HSE06 hybrid DFT gives the H interstitial complexed with C incorporated on the O sublattice in cubic In2O3 (charge 0, spin 1/2, about C1 symmetry, nucleus: In with 5 O at 2.14 to 2.26 Å and 1 C at 2.20 Å, 2.2 Å from the atom with the most spin) (remark: this charge is never the stable one; the isotropic part lacks core polarization) a smallest-magnitude principal value of the ¹¹⁵In hyperfine tensor of -21.4 MHz, an indium-115 hyperfine tensor eigenvalue with the second-largest absolute value of -62.0 MHz and an A(¹¹⁵In) principal value (largest in magnitude) of -64.2 MHz. HSE06 hybrid DFT predicts that a P antisite on the In site complexed with N incorporated on the P sublattice in InP (charge +1, spin 1/2, about C3v symmetry, nucleus: In with 4 P at 2.55 to 2.56 Å, 4.43 Å from the atom with the most spin, mean of 3 alike) (remark: this charge is never the stable one; the isotropic part lacks core polarization) has a smallest-magnitude principal value of the ¹¹⁵In hyperfine tensor of -6.97 MHz, an indium-115 hyperfine tensor eigenvalue with the second-largest absolute value of -7.42 MHz and an A(¹¹⁵In) principal value (largest in magnitude) of -8.03 MHz.